Calculated properties

## zinc-blende BN, Ni substitutional on B (Ni_{B}), charge -1, spin 1, about Cs symmetry, nucleus: B with 4 N at 1.50 to 1.59 Å, 2.54 Å from the atom with the most spin, mean of 2 alike
r²SCAN on HSE06 geometries results
quadrupole coupling eQVzz/h of ¹¹B: -0.61 MHz
net spin on the atom (in its Voronoi cell): 0.007 electrons